First-principles data

We ran r2SCAN+D3(BJ) on BiSF [P6_3mc, hexagonal] and found that its elastic stiffness c13 is 45.25 GPa, its elastic stiffness c33 is 58.19 GPa, its elastic stiffness c44 is 12.31 GPa and its Voigt-Reuss-Hill Poisson ratio ν_VRH is 0.355. We ran r²SCAN on Lu4ZrAg5 [P4/mmm, tetragonal] (+3.6% shear strain between [001] and [110]) and found that its near-Fermi-level density of states (DOS, window half-width ≈ 0.2 eV) is 0.753 states/eV per atom, its strain energy is 3.515 meV per atom and its σ_shear is 1.489 GPa.